r2SCAN+rVV10 on rescaled rev-vdW-DF2 geometries run on Cu_Ti in TiSi(210) (Si/Ti-terminated, site depth 0.4 Å), cell axes ordered b < c < a (remark: the same calculation in rev-vdW-DF2 missed its lab check on pure metals) finished: substitutional formation energy E_form (Cu supplied by solid copper, Ti removed to solid titanium) = 1.51 eV, seg. energy (ref. like site at depth 5.1 Å, negative favors this site) = -1.60 eV
RPBE on rescaled r2SCAN geometries run on Pd in Fm-3m, No. 225, F–vacancy complex, relative to the vacancy-free host, F adjacent to 12 Pd, HF as F source and H2 as by-product (remark: not checked against measurements; run without spin, though r2SCAN would give the crystal moments) finished: solution energy without ZPE correction = 2.87 eV, solution energy E_sol with r²SCAN ZPE = 2.78 eV
DFT-LDA run on Hf0.5Zr0.5O2 + 12.5 at.% Y (cation basis), orthorhombic Pbca, antipolar, with 3.12% of O sites empty to balance the dopant charge, coherent with the (001) plane of the polar phase at 0% biaxial strain, in its own most stable orientation, one SQS supercell (Hf14Zr14Y4O62) (remark: not checked against measurements) finished: min(apc, bpc, cpc) = 5.036 Å, intermediate pseudo-cubic cell parameter = 5.072 Å, longest pseudocubic lattice parameter = 5.195 Å
DFT (r2SCAN) run on Zr-site Mg in amorphous Cu50Zr50, averaged over the different sites (remark: this method missed its lab check; a learned potential made the glass; only 1 site gave a value; sites were chosen for an easy hop of the host's atom) finished: ΔEa vs Zr self-diffusion, vacancy hop (barrier difference − binding) = 0.16 eV
DFT (r2SCAN) run on InP in F-43m, No. 216, P vacancy at the In-core 30° Shockley partial, Burgers vector 1/6⟨112⟩, line along ⟨110⟩, glide plane (111), core structure: glide set, with its core atoms paired along the line, one defect per 16.7 Å of line (remark: this method missed its lab check in Si; the core shifts or is rebuilt, so it depends on the defects' spacing) finished: dislocation binding energy of the defect with charge 0, positive if attractive = 1.05 eV
hybrid DFT (HSE06) run on 4H-SiC, C self-interstitial neighboring substitutional vanadium on the Si site, 4H polytype, charge +1, spin 1, on the quasi-cubic site of Si, about C3v symmetry, nucleus: Si with 4 C at 1.85 to 1.96 Å and 1 V at 2.58 Å, 2.58 Å from the atom with the most spin, mean of 3 alike (remark: the ground state is unsure; the isotropic part lacks core polarization) finished: ²⁹Si HFC Axx (principal value of smallest magnitude) = -8.55 MHz, ²⁹Si hyperfine parameter A2 (principal values ordered by magnitude) = -8.91 MHz, ²⁹Si HF tensor principal value Aii (largest in magnitude) = -13.3 MHz
B3LYP-D4/C-PCM with 12 explicit outer waters run on aqueous [WF2(OH)2(H2O)2], octahedral, triplet finished: d_avg(W–F) = 2.013 Å, mean W–OH bond distance = 1.958 Å, mean tungsten–oxygen distance for inner-sphere water ligands = 2.173 Å, H-bond count with outer waters (solute as donor) = 6, number of hydrogen bonds accepted from outer-sphere water molecules = 5
HSE06 on r2SCAN geometries run on amorphous In-Zn oxide (In:Zn = 1:1), O atom (bonded to 1 In and 3 Zn; 3.75 Å from the defect) at an O vacancy holding one H (charge +1; as H on metal; the missing O was bonded to 1 In and 3 Zn; nearest metals Zn at 2.0 Å, In at 2.2 Å, Zn at 2.3 Å, In at 3.0 Å and Zn at 3.1 Å) (remark: such values missed their lab check; a learned potential made the glass; includes a lasting rearrangement of the glass) finished: C_Q (e²qQ/h) of ¹⁷O = 2.10 MHz
hybrid DFT (HSE06) run on beta-Si3N4 in P63/m, Ag on Si's site, charge -1, spin 1, about Cs symmetry, nucleus: Si with 4 N at 1.64 to 1.75 Å, 3.0 Å from the atom with the most spin, mean of 2 alike finished: spin-up minus spin-down electron count in the atom's Voronoi cell = 0.000 electrons, s contribution to the site's PAW-sphere spin magnetisation = -0.001 electrons, p-orbital spin population in the atom's PAW sphere = -0.001 electrons, d-orbital spin population in the atom's PAW sphere = 0.002 electrons
RPBE on r2SCAN+rVV10 geometries run on a shorted capacitor of polar (Pca21) Hf0.5Zr0.5O2 (001) between Zr(0001) electrodes, 8 cation planes thick, ordered alloy, hcp Zr strained to fit the film, abrupt single-domain model, polarization counted from cubic fluorite (remark: the same calculation in r2SCAN+rVV10 missed its lab check; the electrode is strained by up to 6.6%; an electrode reconstructed; includes any change in the interface's bonding) finished: change in electron Schottky barrier height on polarization reversal (P away from minus toward the electrode) = -0.58 eV
hybrid DFT (HSE06) run on O on Se's site beside O on Se's site in the same plane in free-standing monolayer 2H-MoSe2 finished: stable charge state at midgap Fermi level = 0.00 e, only stable defect charge = 0.00 e
hybrid DFT (HSE06) run on GaAl3P4 in P-43m, interstitial Zn, an ordered alloy, with the pure elements as reservoirs (remark: a lower state may be missing; the guest may have taken a host atom's site; not checked against measurements) finished: defect formation energy of the 0 charge state for EF at the valence band edge = 2.59 eV
DD-PBE0 on HSE06 geometries run on rutile SnO2 in P42/mnm, No. 136, H in an interstitial position neighboring substitutional In on the Sn site, charge +1, spin 1/2, about C1 symmetry, nucleus: Sn with 6 O at 2.00 to 2.17 Å, 2.17 Å from the atom with the most spin (remark: the isotropic part lacks core polarization) finished: ¹¹⁹Sn isotropic hyperfine parameter = 110 MHz, anisotropic ¹¹⁹Sn hyperfine coupling constant b (A∥ = a + 2b) = 4.51 MHz
harmonic transition-state theory on optB88-vdW//rev-vdW-DF2 run on reaction SiH3CH3* → SiH2CH3* + H* on Si-terminated MnP-type RhSi(011) (axes b < a < c) precovered with 4.4 PF3 per nm², cell cross-section 1.58 nm^2 (remark: the same calculation in rev-vdW-DF2 missed its lab check on clean surfaces' barriers; any barrier to entering the layer is left out) finished: base-10 logarithm of the reaction probability per incident gas molecule at 300 °C, if not blocked by the layer = -2.9
r2SCAN on HSE06 geometries run on α-Al2O3, substitutional F on the O site neighboring substitutional C on the O site, charge 0, spin 1/2, about C1 symmetry, nucleus: Al with 4 O at 1.82 to 2.08 Å and 1 C at 1.97 Å, 1.97 Å from the atom with the most spin finished: e²qQ/h of ²⁷Al = -11.4 MHz, spin-up minus spin-down electron count in the atom's Voronoi cell = 0.039 electrons
DFT (r2SCAN) run on amorphous Ga-Zn oxide (Ga:Zn = 1:5), Zn atom (bonded to 4 O; 2.86 Å from the defect) at an O vacancy holding two H (charge 0; as two H on metals; the missing O was bonded to 1 Ga and 3 Zn; nearest metals Ga at 1.6 Å, Zn at 2.1 Å, Zn at 2.2 Å, Zn at 3.0 Å and Zn at 3.5 Å) (remark: such values missed their lab check; a learned potential made the glass; includes a lasting rearrangement of the glass) finished: ⁶⁷Zn quadrupolar coupling constant C_Q = 17.7 MHz, EFG asymmetry parameter η = 0.78
transition-state theory on HSE06-D3(BJ)//r2SCAN+rVV10 run on (101) face of α-cristobalite (SiO2) bearing 4.9 single silanols (≡Si–OH) per square nanometre, reaction Ta-O-H* + SiCl4 → Ta-O-SiCl3* + HCl (next cycle's ligand exchange; following O-H* + TaCl5 → O-TaCl4* + HCl and then O-TaCl4* + H2O → O-TaCl3(OH)* + HCl and then O-TaCl3(OH)* + H2O → O-TaCl2(OH)2* + HCl and then O-TaCl2(OH)2* + H2O → O-TaCl(OH)3* + HCl and then O-TaCl(OH)3* + H2O → O-Ta(OH)4* + HCl; the grafted Ta is bonded to one O and one OH of the surface), slab area 1.63 nm² per cell (remark: r2SCAN+rVV10 missed its lab check on barriers) finished: log10 of the first-order rate constant in s⁻¹ for barrier crossing from the adsorbed state at 300 °C = 8.3, log10 of the first-order rate constant in s⁻¹ for barrier crossing from the adsorbed state at 400 °C = 9.1
hybrid DFT (HSE06) run on missing aluminum atom near the interface of Al0.5Ga0.5N coherently grown on GaN(0001), 4.1 Å from interface 1 toward the Al0.5Ga0.5N interior, Ga-face ((0001)) GaN abutting Al0.5Ga0.5N, 4 N neighbour shell (remark: one site in one model; the defect moves or rebonds away from this site) finished: M_tot (spin) for charge state +2 = 1 Bohr magnetons, minimum N–N distance across the vacancy (q = +2) = 1.42 Å, peak single-atom spin from Hirshfeld population analysis, on N, in the +2 charge state = 0.58 Bohr magnetons
ωB97M-V//r2SCAN+rVV10 run on amorphous ZrF4 model, reaction Zr* + 4 F* + 2 Zn(C2H5)2(g) → Zr vacancy + ZrF2(C2H5)2(g) + 2 ZnF(C2H5)(g) at a top Zr atom (originally bonded to 6 F), 1.39 nm^2 surface supercell (remark: r2SCAN+rVV10 missed its lab check on which materials etch; one site of one small amorphous model) finished: energy change of the overall reaction per etched atom = 5.38 eV
optB86b-vdW on r2SCAN geometries run on Nb2N in P-31m, No. 162, Rh in an interstitial position (remark: not checked against measurements; a lower, disordered structure isn't counted) finished: Rh defect formation energy (reference: elemental bulk Rh) = 5.13 eV
DFT (PBEsol) run on wurtzite AlN with Ca on 16.7% of the cation sites and Zr on 16.7% of the cation sites, (0001) film at +2% biaxial strain, one quasi-random Al32Ca8Zr8N48 cell, lowest unconstrained path found for polarization reversal in 48 formula units (remark: not checked against measurements) finished: barrier height for polarization switching = 35.2 meV per formula unit
r2SCAN+rVV10 run on CF4 on a GaN(0001) slab with OH on three out of four top Ga atoms and H2O on the others, molecular adsorption, coverage 0.95 nm⁻² (remark: the slab has an unscreened polarization field; the surface is metastable, as it has a lower form) finished: surface deformation energy = 0.00 eV, adsorbate preparation energy = 0.00 eV, interaction energy between the deformed adsorbate and the deformed surface = -0.23 eV, nonlocal vdW term of the adsorption energy = -0.14 eV, adsorption-induced change in zero-point energy = 0.01 eV, ω_max of the adsorbate (harmonic) = 1238 cm⁻¹
transition-state theory with Eckart tunneling on ωB97M-V//ωB97X-D3(BJ) run on gas-phase protolysis of the tantalum complex Ta(N(CH3)2)5 by CH3OH to give Ta(N(CH3)2)4(CH3O) + HN(CH3)2 (remark: this method missed its lab check on rates; overstated, as the saddle lies below the reactants) finished: common logarithm of the limiting high-pressure reaction probability per collision at 100 °C = -4.0, common logarithm of the limiting high-pressure reaction probability per collision at 200 °C = -4.5, common logarithm of the limiting high-pressure reaction probability per collision at 300 °C = -4.8, common logarithm of the limiting high-pressure reaction probability per collision at 400 °C = -4.9
DFT (r2SCAN) run on In-Ga-O in the amorphous phase (In:Ga at. ratio 1:5), O atom (bonded to 1 In and 2 Ga; 1.86 Å from the defect) at interstitial H (charge +1; as a hydroxyl; nearest metals Ga at 2.4 Å, Ga at 2.6 Å, Ga at 2.7 Å, In at 2.8 Å and In at 2.9 Å) (remark: such values missed their lab check; a learned potential made the glass) finished: C_Q (e²qQ/h) of ¹⁷O = -4.73 MHz, EFG asymmetry parameter η = 0.62